1. Li<sub>5</sub>CuO<sub>4</sub>(1 0 0) slab in C2/m, 4.5 Å thick film: r²SCAN ionization potential 5.67 eV
2. TaNiGe(1 0 0) slab in Pnma, 12.4 Å thick film: r²SCAN WF 4.88 eV
3. ordered Cd<sub>0.5</sub>Zn<sub>0.5</sub>S<sub>0.625</sub>Te<sub>0.375</sub> in P3m1, neutral Va<sub>Te</sub> (next to 4 Zn), supercell size: 48 atoms: HSE theoretical electronic gap between occupied and empty levels 0.425 eV, M<sub>tot</sub> per cell 0.006 μB, maximum atom-resolved spin moment 0.000 μB
4. Y2IrPdC in P4/mmm, Lu substituting for Y, 1 in 12: AM05 (remark: doubtful: it includes the strain energy of another functional's geometry) energy of substitution 0.02 eV
5. Nb<sub>5</sub>Cr(0 1 0) slab in Cmmm, 20.0 Å thick film: r2SCAN+rVV10 (remark: doubtful: it includes the strain energy of another functional's geometry) E<sub>surf</sub> 2.40 J m⁻²
6. Sc<sub>4</sub>CP<sub>2</sub> in Pbam: MACE-MPA-0 (machine-learned potential) G<sub>VRH</sub> 58.15 GPa, E<sub>VRH</sub> 145.8 GPa, polycrystalline Poisson's ratio ν (Hill average) 0.254, longitudinal sound speed in the polycrystalline material 7.189 km s⁻¹, transverse sound velocity v<sub>t</sub> of the polycrystalline aggregate 4.130 km s⁻¹, Debye temperature Θ<sub>D</sub> from the average sound velocity 524.4 K
7. La<sub>2</sub>SnI<sub>2</sub> in P-3m1, two-dimensional structure, thickness of 3 layers: HSEsol theoretical lowest direct band-gap energy E<sub>dir</sub> 0.676 eV
8. SrNiO3 in P63mc, (10-10) surface, 13.9 Å film: GGA-PBEsol theoretical electronic band gap 1.03 eV
9. alpha-cristobalite germanium(IV) oxide: HSE a 5.093 Å, c 7.225 Å, volumetric mass density 3.708 g/cc, avg. NN distance r<sub>NN</sub> 1.738 Å, separation of the closest pair of atoms 1.738 Å; vs experiment: a = 4.99, c = 7.06 Å (α-cristobalite type); GeO2 (phase not stated): density = 4.228 g/cm³ (298 K)
10. Sc<sub>2</sub>Fe<sub>3</sub>Ir in P6<sub>3</sub>/mmc, Mn<sub>Fe</sub>, on 1 of 18 sublattice sites: HSE (remark: doubtful: the run may have ended in a false, metastable or unconverged electronic or spin state) density of states N(E) averaged over approximately E<sub>F</sub> ± 0.4 eV 0.422 states/eV per atom, spin polarization near the Fermi level -2.39 %, M<sub>tot</sub> per cell 1.864 μB, maximum atom-resolved spin moment 4.293 μB
11. Pt<sub>4</sub>NiAl<sub>2</sub>Co<sub>3</sub> in Amm2: AM05 (remark: doubtful: it includes the strain energy of another functional's geometry) E<sub>f</sub> -0.40 eV per atom
12. V<sub>3</sub>C(0 1 0) slab in Pnma, 6.5 Å thick film: GGA-PBEsol theoretical electronic band gap 0.00 eV
13. BaTiPN in P4/nmm: DFT-LDA (remark: doubtful: it includes the strain energy of another functional's geometry) BaTiN<sub>2</sub>–BaTiP<sub>2</sub> mixing energy (P4/nmm endmembers as reference) 127.2 meV/atom
14. Pt<sub>4</sub>Ni<sub>3</sub>Pd<sub>3</sub>Cu<sub>2</sub> in I4/mmm: GGA-PBEsol E<sub>f</sub> -0.02 eV per atom
15. Fr<sub>5</sub>AuBr<sub>4</sub>(1 0 0) slab in I4/mmm, 5.2 Å thick film: HISS EA 1.36 eV
16. RbKMgH4 in I4mm, neutral K-on-Rb antisite, 63-atom cell: r²SCAN theoretical largest gap near E<sub>F</sub> 3.884 eV, theoretical electronic gap between occupied and empty levels 3.884 eV
17. tetragonal tungstia in P4/ncc, Ce<sub>W</sub>, doped with 25% cerium: LDA+U maximum atom-resolved spin moment 0.000 μB
18. Ag<sub>2</sub>SnSeTe<sub>2</sub> in Cmc2<sub>1</sub>: PET-MAD-S 1.6 (machine-learned potential) cell volume per atom 31.7 Å³ per atom
19. PtAl4Ge, (101) film, about 14 Å thick (on the ordered crystal's own axes): HSE theoretical electronic band gap 0.00 eV
20. PtPdF<sub>5</sub> in C2/c, Ag<sub>Pt</sub>, on 1 of 4 sublattice sites: r²SCAN a 8.224 Å, cell length b 11.09 Å, c 5.536 Å, average of the 4 shortest interatomic distances from the doping site 2.165 Å, atomic volume change ΔΩ/Ω<sub>0</sub> 0.929 %
21. Ba2SeH2 in P-3m1: BLYP C<sub>13</sub> 19.38 GPa, C<sub>33</sub> 56.65 GPa, C<sub>44</sub> 20.56 GPa, polycrystalline Poisson's ratio ν (Hill average) 0.239, longitudinal sound speed in the polycrystalline material 3.650 km s⁻¹, transverse sound velocity v<sub>t</sub> of the polycrystalline aggregate 2.139 km s⁻¹
22. In2S3 in R-3c, Cu substituting for In, 1 in 12: PET-OMat-S+D3(BJ) (machine-learned potential) energy of substitution 2.47 eV
23. SrAg2TeS in Cmcm: BEEF-vdW E<sub>f</sub> -0.77 eV per atom
24. ZnIn<sub>2</sub>Se<sub>2</sub>S<sub>2</sub> in Cmm2: B1WC theoretical electronic band gap 1.92 eV